Computed values

Within r2SCAN, N substituting for O at the (011) twin boundary in monoclinic HfO2 (substituting for O 3.4 Å from the boundary plane, charge -1, one solute atom per 1.13 nm²) (remark: not checked against measurements; no finite-size charge correction; the two grains differ in potential) is found to have an E_seg relative to a substitutional site in bulk HfO2 (negative if bound) of -0.49 eV.